DFT results

At the harmonic transition-state theory on optB88-vdW//rev-vdW-DF2 level, the reaction Ru(Me-amd)2(CO)2* → Ru(Me-amd)2(CO)* + CO* on Ru(10-15) precovered with 5.9 O per nm² (1.69 nm² cell, Me-amd: N,N'-dimethylacetamidinate) (remark: the same calculation in rev-vdW-DF2 missed its lab check on clean surfaces' barriers; the layer rearranges into a higher form than its reference, and a lower one may exist; the search may have missed a lower arrangement of the layer; only an estimate, as no saddle converged; may be too fast, as any rise to the separated fragments isn't counted) shows a decadic logarithm of the forward rate coefficient in s⁻¹ at 200 °C of 7.3, a decadic logarithm of the forward rate coefficient in s⁻¹ at 300 °C of 8.3, a decadic logarithm of the forward rate coefficient in s⁻¹ at 400 °C of 9.0 and a log10 of the reactive sticking probability at 300 °C, assuming no blocking by the layer of 0.0.
At the harmonic transition-state theory on RPBE//rev-vdW-DF2 level, the loss of one Cl atom from adsorbed RhCl2 to the Rh(100) surface, leaving RhCl* and Cl* shows a decadic logarithm of the forward rate coefficient in s⁻¹ at 200 °C of 12.4, a decadic logarithm of the forward rate coefficient in s⁻¹ at 300 °C of 12.5, a decadic logarithm of the forward rate coefficient in s⁻¹ at 400 °C of 12.6 and a log10(k_rev/s⁻¹) at 300 °C, per site at unit coverages of 7.7.
At the harmonic transition-state theory on optB88-vdW//rev-vdW-DF2 level, the reaction CH2OH* → CH2* + OH* on Al/Ru-terminated RuAl(110) (remark: the same calculation in rev-vdW-DF2 missed its lab check on barriers) shows a decadic logarithm of the forward rate coefficient in s⁻¹ at 200 °C of 12.0, a decadic logarithm of the forward rate coefficient in s⁻¹ at 300 °C of 12.2, a decadic logarithm of the forward rate coefficient in s⁻¹ at 400 °C of 12.4 and a log10(k_rev/s⁻¹) at 300 °C, per site at unit coverages of 1.3.
At the harmonic transition-state theory on r²SCAN+rVV10//rev-vdW-DF2 level, the reaction of adsorbed N2H4 with adsorbed F to give adsorbed NH2NH and adsorbed HF on Ir(211) pre-covered with 12.8 F atoms per nm² (1.09 nm² cell) (remark: the same calculation in rev-vdW-DF2 missed its lab check on clean surfaces' barriers; the layer rearranges into a higher form than its reference, and a lower one may exist) shows a log10 of the site-normalized forward rate constant in s⁻¹ at unit coverages, 200 °C of 6.3, a log10 of the site-normalized forward rate constant in s⁻¹ at unit coverages, 300 °C of 7.6 and a log10 of the site-normalized forward rate constant in s⁻¹ at unit coverages, 400 °C of 8.5.
At the harmonic transition-state theory on rev-vdW-DF2 level, the dissociation of adsorbed Al(CH3)3 to adsorbed Al(CH3)2 and CH3 on the Mo(110) surface with N(CH3)2 preadsorbed at a coverage of 4.5 nm⁻² (1.12 nm² cell) (remark: this method missed its lab check on clean surfaces' barriers; the layer rearranges into a higher form than its reference, and a lower one may exist; the barrier may be far too high, as the top wasn't joined to the reactant; no saddle, as the path falls straight to the products; may be too fast, as any rise to the separated fragments isn't counted) shows a decadic logarithm of the forward rate coefficient in s⁻¹ at 200 °C of -3.7, a decadic logarithm of the forward rate coefficient in s⁻¹ at 300 °C of -1.6, a decadic logarithm of the forward rate coefficient in s⁻¹ at 400 °C of -0.1 and a log10 of the reactive sticking probability at 300 °C, assuming no blocking by the layer of -14.5.